An In atom (bonded to 5 O; to 6 O without the defect; 2.55 Å from the defect) at an O vacancy holding two H (charge 0; as two H on metals; the missing O was bonded to 2 In and 2 Ga; nearest metals Ga at 1.8 Å, In at 2.3 Å, Ga at 2.5 Å, In at 2.6 Å and Ga at 3.5 Å) in amorphous InGaO_x (In/Ga = 3/1) was studied in r²SCAN (remark: not checked against measurements; a learned potential made the glass; with the core hole its sign may differ), where its ΔEB(In 1s, initial state) with respect to the pristine-film In average equals 0.20 eV and its In 1s binding energy shift in the initial-state approximation, relative to the same atom without the defect equals 0.28 eV.
An In atom (bonded to 5 O; 3.57 Å from the defect) at an O vacancy with one H 2.2 Å away (charge -1; as H on metal; the missing O was bonded to 1 Ga and 2 Zn; the metals nearest to the vacant site are In at 1.6 Å, In at 1.8 Å, Ga at 2.5 Å, Zn at 2.6 Å and Zn at 3.2 Å) in a-In–Ga–Zn–O with cation ratio In:Ga:Zn = 2:1:3 was studied in r²SCAN (remark: not checked against measurements; a learned potential made the glass; the structure isn't a minimum in HSE06; metals trap two of the electrons, and in HSE06 such forms are almost never as stable as charge +1; includes a lasting rearrangement of the glass; without the cell's charged background, about 0.2 eV higher per unit of positive charge; with the core hole its sign may differ), where its ΔEB(In 1s, initial state) with respect to the pristine-film In average equals 0.10 eV and its In 1s binding energy shift in the initial-state approximation, relative to the same atom without the defect equals 0.16 eV.
An In atom (bonded to 5 O; to 4 O without the defect; 3.64 Å from the defect) at an O vacancy holding two H (charge +2; as one H on metal and a hydroxyl; the missing O was bonded to 2 In and 2 Zn; nearest metals Zn at 1.8 Å, In at 2.4 Å, In at 2.4 Å, Zn at 2.8 Å and Zn at 3.6 Å) in amorphous InZnO_x (In/Zn = 1/5) was studied in r²SCAN (remark: not checked against measurements; a learned potential made the glass; without the cell's charged background, about 0.2 eV higher per unit of positive charge; with the core hole its sign may differ), where its ΔEB(In 1s, initial state) with respect to the pristine-film In average equals 0.56 eV and its In 1s binding energy shift in the initial-state approximation, relative to the same atom without the defect equals 0.06 eV.
An In atom (bonded to 6 O; 2.98 Å from the defect) at interstitial H (charge -1; as H on metal; nearest metals Zn at 1.8 Å, In at 2.0 Å, Zn at 2.8 Å, Zn at 3.0 Å and In at 3.0 Å) in amorphous InZnO_x (In/Zn = 1/2) was studied in r²SCAN (remark: not checked against measurements; a learned potential made the glass; usually not the lowest form at this charge; without the cell's charged background, about 0.2 eV higher per unit of positive charge; with the core hole its sign may differ), where its ΔEB(In 1s, initial state) with respect to the pristine-film In average equals 0.15 eV and its In 1s binding energy shift in the initial-state approximation, relative to the same atom without the defect equals -0.06 eV.
Within r²SCAN, an In atom (bonded to 6 O; to 5 O without the defect; 3.88 Å from the defect) at an O vacancy holding two H (charge 0; as two H on metals; the missing O was bonded to 3 In and 1 Zn; nearest metals In at 2.0 Å, In at 2.1 Å, In at 2.4 Å, Zn at 2.7 Å and In at 3.3 Å) in amorphous In-Zn oxide (In:Zn = 2:1) (remark: not checked against measurements; a learned potential made the glass; with the core hole its sign may differ) is found to have a ΔEB(In 1s, initial state) with respect to the pristine-film In average of -0.21 eV and an In 1s binding energy shift in the initial-state approximation, relative to the same atom without the defect of 0.04 eV.
An In atom (bonded to 5 O; 3.07 Å from the defect) at interstitial H (charge -1; as a hydroxyl; nearest metals Zn at 2.5 Å, Zn at 2.7 Å, In at 2.8 Å, In at 2.8 Å and In at 2.9 Å) in amorphous InZnO_x (In/Zn = 5/1) was studied in r²SCAN (remark: not checked against measurements; a learned potential made the glass; it may ionize in a larger cell; metals trap two of the electrons, and in HSE06 such forms are almost never as stable as charge +1; without the cell's charged background, about 0.2 eV higher per unit of positive charge; with the core hole its sign may differ), where its ΔEB(In 1s, initial state) with respect to the pristine-film In average equals 0.12 eV and its In 1s binding energy shift in the initial-state approximation, relative to the same atom without the defect equals 0.12 eV.
Within r²SCAN, an In atom (bonded to 5 O; 3.00 Å from the defect) at interstitial H (charge -1; as a hydroxyl; nearest metals Ga at 2.5 Å, Ga at 2.5 Å, Ga at 2.8 Å, In at 2.8 Å and In at 3.0 Å) in a-In–Ga–Zn–O with cation ratio In:Ga:Zn = 1:2:1 (remark: not checked against measurements; a learned potential made the glass; it may ionize in a larger cell; metals trap two of the electrons, and in HSE06 such forms are almost never as stable as charge +1; includes a lasting rearrangement of the glass; without the cell's charged background, about 0.2 eV higher per unit of positive charge; with the core hole its sign may differ) is found to have a ΔEB(In 1s, initial state) with respect to the pristine-film In average of 0.67 eV and an In 1s binding energy shift in the initial-state approximation, relative to the same atom without the defect of -0.02 eV.
An In atom (bonded to 5 O; 3.07 Å from the defect) (the higher in shift of 2 such) at interstitial H (charge -1; as H on metal; nearest metals Ga at 1.7 Å, Ga at 2.0 Å, In at 3.1 Å, In at 3.1 Å and In at 3.3 Å) in amorphous InGaO_x (In/Ga = 1/1) was studied in r²SCAN (remark: not checked against measurements; a learned potential made the glass; usually not the lowest form at this charge; without the cell's charged background, about 0.2 eV higher per unit of positive charge; with the core hole its sign may differ), where its ΔEB(In 1s, initial state) with respect to the pristine-film In average equals 0.31 eV and its In 1s binding energy shift in the initial-state approximation, relative to the same atom without the defect equals 0.02 eV.
An In atom (with a share of the trapped electrons; neighbours O at 2.09, 2.24 and 2.26 Å; nearest metal Zn at 2.54 Å; 1.81 Å from the defect) at an O vacancy (charge 0; the missing O was bonded to 2 In, 1 Ga and 1 Zn; nearest metals Zn at 1.4 Å, In at 1.8 Å, In at 2.3 Å, Ga at 2.7 Å and Ga at 3.8 Å) in a-In–Ga–Zn–O with cation ratio In:Ga:Zn = 2:3:1 was studied in r²SCAN (remark: not checked against measurements; a learned potential made the glass; with the core hole its sign may differ), where its ΔEB(In 1s, initial state) with respect to the pristine-film In average equals 0.20 eV and its In 1s binding energy shift in the initial-state approximation, relative to the same atom without the defect equals 0.00 eV.
Within r²SCAN, an In atom (bonded to 5 O; 2.83 Å from the defect) at interstitial H (charge -1; as a hydroxyl; nearest metals Zn at 2.4 Å, In at 2.7 Å, In at 2.8 Å, In at 2.8 Å and Ga at 3.4 Å) in amorphous In-Ga-Zn oxide (In:Ga:Zn = 4:2:3) (remark: not checked against measurements; a learned potential made the glass; it may ionize in a larger cell; metals trap two of the electrons, and in HSE06 such forms are almost never as stable as charge +1; includes a lasting rearrangement of the glass; without the cell's charged background, about 0.2 eV higher per unit of positive charge; with the core hole its sign may differ) is found to have a ΔEB(In 1s, initial state) with respect to the pristine-film In average of 0.32 eV and an In 1s binding energy shift in the initial-state approximation, relative to the same atom without the defect of 0.07 eV.
Within r²SCAN, an In atom (bonded to 5 O; 3.23 Å from the defect) at an O vacancy (charge +2; the missing O was bonded to 2 In, 1 Ga and 1 Zn; nearest metals Zn at 2.3 Å, In at 2.5 Å, In at 2.7 Å, Ga at 2.9 Å and In at 3.1 Å) in a-In–Ga–Zn–O with cation ratio In:Ga:Zn = 3:1:1 (remark: not checked against measurements; a learned potential made the glass; without the cell's charged background, about 0.2 eV higher per unit of positive charge; with the core hole its sign may differ) is found to have a ΔEB(In 1s, initial state) with respect to the pristine-film In average of -0.02 eV and an In 1s binding energy shift in the initial-state approximation, relative to the same atom without the defect of 0.03 eV.
An In atom (bonded to 5 O; to 6 O without the defect; 2.43 Å from the defect) at interstitial H (charge +1; as a hydroxyl; nearest metals In at 2.4 Å, In at 2.4 Å, Ga at 2.4 Å, Zn at 2.6 Å and Zn at 3.2 Å) in a-In–Ga–Zn–O with cation ratio In:Ga:Zn = 3:1:2 was studied in r²SCAN (remark: not checked against measurements; a learned potential made the glass; without the cell's charged background, about 0.2 eV higher per unit of positive charge; with the core hole its sign may differ), where its ΔEB(In 1s, initial state) with respect to the pristine-film In average equals -0.12 eV and its In 1s binding energy shift in the initial-state approximation, relative to the same atom without the defect equals 0.31 eV.
Within r²SCAN, an In atom (bonded to 6 O; 2.74 Å from the defect) at interstitial H (charge +1; as a hydroxyl; nearest metals Ga at 2.5 Å, In at 2.6 Å, Ga at 2.6 Å, In at 2.7 Å and In at 2.8 Å) in a-In–Ga–Zn–O with cation ratio In:Ga:Zn = 3:2:1 (remark: not checked against measurements; a learned potential made the glass; without the cell's charged background, about 0.2 eV higher per unit of positive charge; with the core hole its sign may differ) is found to have a ΔEB(In 1s, initial state) with respect to the pristine-film In average of -0.07 eV and an In 1s binding energy shift in the initial-state approximation, relative to the same atom without the defect of 0.12 eV.